formula; symmetry; system; method; remark; computed band gap [eV]
MnFe3Ni8; Fmmm; -; DFT (PBEsol); -; 0.00
(110) Zr3AlN surface; Cmcm; t_film = 12.8 Å; HSE06 hybrid DFT; -; 0.00
(11-20) CsRbPtC2 surface; P3m1; t_film = 8.2 Å; rev-vdW-DF2; -; 0.27
LaScZn2; P4/mmm; -; HSE12s; -; 0.00
Na2Fe2OSe2; I4/mmm; -; HSE06 hybrid DFT; doubtful; 1.32
(100) CsCuF3 surface; P4/mbm; t_film = 6.4 Å; HSE06 hybrid DFT; -; 3.85
Mg6Si2N; Fm-3m; (111) surface, 14.6 Å film; r2SCAN meta-GGA; -; 0.00
Ta4NbGe3; I4/mcm; (010) surface, 10.1 Å film; DFT (PBEsol); -; 0.00